Co5IrPt6 intermetallic (space group Immm) by r2SCAN → PDOS(EF) of cobalt 3d orbitals per eV per atom of Co 0.69, PDOS(EF) of iridium 5d orbitals per eV per atom of Ir 0.80, PDOS(EF) of platinum 5d orbitals per eV per atom of Pt 0.29
Ba2InSbTe5 (space group Cmc2_1) by HSE06 → calculated band gap 1.18 eV
MnAu6Al (space group I4/mmm) by r2SCAN → unscreened Drude ħω_p 6.89 eV, minimum unscreened plasma energy over polarizations 6.48 eV, plasmonic figure of merit −ε′/ε″ at 633 nm 0.84, solar absorptance at zero transmittance 30 %, luminous transmittance T_lum for a 10 nm thin film 33 %, hyperbolic spectral bandwidth Δ(ħω) 0.00 eV
MgNi3Si6 (magnesium nickel silicide) (space group R-3m) by r2SCAN → (ρλ)_max (worst transport axis) 20.2 ×10⁻¹⁶ Ω m²
Sr2CdRuO6 (space group C2/m) by HSE06 → calculated minimum direct energy gap 0.80 eV
AcCrO3 (actinium chromium oxide) (space group Pm-3m) by HSE06 → calculated band gap 4.36 eV
NaHg2 intermetallic (space group P6/mmm) by r2SCAN → NN Hg–Hg separation 2.94 Å, NN Na–Na separation 3.25 Å
NbPd2Cu2 intermetallic (space group C2/m) by r2SCAN → ε1 at 633 nm 3.0, ε″(633 nm) 27
Ti3VGa2 intermetallic (space group Cmmm) by r2SCAN → intensity reflection coefficient at 450 nm 53 %, intensity reflection coefficient at 550 nm 51 %, intensity reflection coefficient at 633 nm 54 %, intensity reflection coefficient at 650 nm 54 %
C16H18ClNO2S (space group P-1) by r2SCAN → non-SOC r2SCAN band gap 3.74 eV
C17H17NO5 (space group P-1) by r2SCAN → non-SOC r2SCAN band gap 3.28 eV
VRuIrGa intermetallic (space group F-43m) by r2SCAN + SOC → orbital moment μL of V for spins parallel to the a axis 0.017 Bohr magnetons, orbital moment μL of Ru for spins parallel to the a axis 0.015 Bohr magnetons, orbital moment μL of Ir for spins parallel to the a axis 0.025 Bohr magnetons
EuPd2Bi2 intermetallic (space group P4/nmm) by r2SCAN+rVV10 → shortest Pd–Bi distance 2.65 Å, shortest Eu–Pd distance 3.49 Å
YScO2Te (space group P2_1/m) by r2SCAN → n-type DOS effective mass 1.2 m_0, effective density of states in the conduction band at room temperature 3.4e+19 cm⁻³, energy difference between the first and second conduction bands 0.00 eV, effective mass of holes 0.54 m_0, hole DOS effective mass 1.4 m_0, NV (300 K) 4.2e+19 cm⁻³
CaAcBiTe (space group R3m) by r2SCAN+rVV10 shifted to the HSE06 gap → calculated onset energy in excess of the band gap Eg 0.65 eV, direct-transition absorption onset at α = 10 × 10⁴ cm⁻¹ 1.70 eV, direct contribution to the absorption coefficient at 589 nm 18 per μm, maximum theoretical PV efficiency for a 0.5-micrometer-thick absorber (direct absorption only) 14.0 %
Ba2GaSn3 (space group Pmm2) by r2SCAN → mean interband ε″ (800–2500 nm) 20
Sr3Ag4Zn4 intermetallic (space group Immm) by r2SCAN → (ρλ)_max (worst transport axis) 18.8 ×10⁻¹⁶ Ω m²
Y2Ni16Ga intermetallic (space group R3m) by r2SCAN → shortest Ni–Ga distance 2.33 Å, NN Ni–Ni separation 2.35 Å, shortest Y–Ni distance 2.89 Å
CuICl (space group P-1) by HSE06 → calculated minimum direct energy gap 1.81 eV, calculated band gap with SOC 1.60 eV
SrB2O4 (space group P21/c) by r2SCAN → modulus of rigidity 73.5 GPa, E-modulus 182 GPa, Poisson ratio 0.24, mass per unit volume 4.08 g cm⁻³, bulk modulus −V(∂P/∂V) 112 GPa, elastic anisotropy (universal index) 0.77
Na2PaBr6 (sodium protactinium bromide) (space group P-31c) by HSE06 → calculated minimum direct energy gap 3.39 eV
Sc6AgIn3 intermetallic (space group P2_1/m) by r2SCAN → occupation n_5p per In atom 2.7, centroid of the occupied In 5p PDOS (EF = 0) -2.24 eV
Ba2NiAu6Ge (space group R-3m) by r2SCAN → N(EF) including spin-orbit coupling 0.38 per eV per atom
Sc4TiCo5 intermetallic (space group P4/mmm) by r2SCAN → ⟨V_Bader⟩(Sc) 10.7 Å3, ⟨V_Bader⟩(Ti) 10.3 Å3, ⟨V_Bader⟩(Co) 19.4 Å3